Simulation summary

Calculations on Mg2SeTe (space group R3m) (-3.6% biaxial strain in the (0001) plane) with DFT (PBEsol) yield a lowest zone-center optical phonon frequency (negative if imaginary) of 37.27 cm-1.

Calculations on hexagonal Zr4C2SbS (space group P-6m2) with SevenNet-0 (machine-learned potential) yield a lowest zone-center optical phonon frequency (negative if imaginary) of 59.26 cm-1.

With DFT (PBEsol), we obtain for chalcopyrite CdGeP2 (-1.5% uniaxial deformation along [001], cell otherwise fixed) a lowest zone-center optical phonon frequency (negative if imaginary) of 58.10 cm-1.

With HSE12s, we obtain for tetragonal Ca2SrSi (space group P4/mmm) a lowest zone-center optical phonon frequency (negative if imaginary) of 58.65 cm-1.

Calculations on Cu2HgGeS2Te2 (space group C2) (+2% biaxial strain in the (010) plane) with r2SCAN meta-GGA yield a lowest zone-center optical phonon frequency (negative if imaginary) of 39.41 cm-1.

Calculations on rhombohedral GaAl3P2Bi2 (space group R3m) with r2SCAN meta-GGA yield a lowest zone-center optical phonon frequency (negative if imaginary) of 31.16 cm-1.

With PET-OMAD-S (machine-learned potential), we obtain for rhombohedral In4PSb3 (space group R3m) ((0001) plane strained biaxially by -4.5%) a lowest zone-center optical phonon frequency (negative if imaginary) of 25.27 cm-1.

With r2SCAN meta-GGA, we obtain for monoclinic YScSe3 (space group P21/m) a lowest zone-center optical phonon frequency (negative if imaginary) of 46.21 cm-1.

Calculations on rhombohedral ZnMgPb3Te5 (space group R3m) with r2SCAN meta-GGA yield a lowest zone-center optical phonon frequency (negative if imaginary) of 18.21 cm-1.

Calculations on rhombohedral PdRaF6 (space group R-3m) with PET-MAD-S 1.6 (machine-learned potential) yield a lowest zone-center optical phonon frequency (negative if imaginary) of -69.36 cm-1.

Calculations on rhombohedral graphite (C) (space group R-3m) (under +2.25% shear between [1-100] and [11-20]) with GFN1-xTB (tight binding) yield a lowest zone-center optical phonon frequency (negative if imaginary) of 763.8 cm-1.

Calculations on tetragonal Bi3S3O2 (space group I4/mmm) (uniaxially strained by +1.5% along [100]) with PET-OMAD-S+D3(BJ) (machine-learned potential) yield a lowest zone-center optical phonon frequency (negative if imaginary) of 10.30 cm-1.